Calculated properties

thermal ALD of iridium from (1,3-butadiene)(cyclopentadienyl)iridium and H2O on Ir(211), doses: 10 Pa for 2 s then 100 Pa for 10 s, with 5 s purges by a mean-field microkinetic model on RPBE//rev-vdW-DF2 (worse than guessing on published processes) (remark: this model missed its lab check; every site acts as a step edge in the model; the precursor already loosens a ligand as it lands; the model has no sink for the precursor's carbon, so any that stays limits growth; self-limited growth) → net growth per cycle of iridium at a deposition temperature of 300 °C 6.2 atoms/nm², net growth per cycle of iridium at a deposition temperature of 400 °C 4.1 atoms/nm²